1. Sr5Cr2N7 (strontium chromium nitride) [#2]: r2SCAN shifted to the HSE06 gap refractive index extrapolated to infinite wavelength 2.41, high-frequency relative permittivity 5.79, n(589 nm) 2.60, static electronic birefringence 0.190, birefringence Δn at 589 nm 0.267, photon energy hν at the 1 per micron onset of direct absorption 2.32 eV
2. B1 TbTe: r2SCAN+rVV10 Tb 5d projected DOS at the Fermi level (states/eV per Tb atom) 0.88, Te 5s projected DOS at the Fermi level (states/eV per Te atom) 0.010, Te 5p projected DOS at the Fermi level (states/eV per Te atom) 0.082